Calculated properties

Experiment gives SnS2 (P-3m1) a formation enthalpy of -40 kcal/mol (298 K).
Q: What does r²SCAN+rVV10 give for 2H-tin disulfide (space group P-3m1, trigonal)?
A: The formation energy from the elements is -0.52 eV/atom.